Calculated properties

[DFT-HSE06] trigonal Y2SSeH2 in P-3m1, (11-20) surface, slab thickness = 9.4 Å: ionization potential (IP) = 5.42 eV
[DFT-PBEsol] 3C-Ag, Pt_{Ag}, 1 out of 27: a-axis length = 4.047 angstrom, mean dopant-site bond length (CN = 12) = 2.850 angstrom, relative change in mean atomic volume = -0.504 %
[DFT-r2SCAN] orthorhombic Hf3InN in Cmcm, neutral V_{In}, supercell of 30 atoms: electronic density of states near the Fermi level (within about 0.4 eV) = 0.514 states/eV per atom
[HSE06+D3(BJ)] GeP in P-3m1, sheet, 2 layers: ionization potential (IP) = 5.31 eV
[HISS] tetragonal SrCu4Ga4 in I4/m, (100) surface, slab thickness = 8.3 Å: calculated E_g = 0.00 eV
[DFT-r2SCAN] wurtzite CdSe in P63mc, Nb substituting for Cd, 5.56% Nb: a-axis length = 4.354 angstrom, lattice parameter c = 7.071 angstrom, mean dopant-site bond length (CN = 4) = 2.583 angstrom, relative change in mean atomic volume = 0.309 %
[optPBE-vdW] trigonal Y4ZrSi3 in P-31m, vanadium substitutional on Zr, 1 out of 4: substitution energy = 1.01 eV
[HSEsol] triple perovskite Ba3CoTa2O9, Sn_{Ta}, 1 out of 4: net magnetic moment of the simulation cell (spin only) = 7 Bohr magnetons, maximum site-projected spin moment = 3.136 Bohr magnetons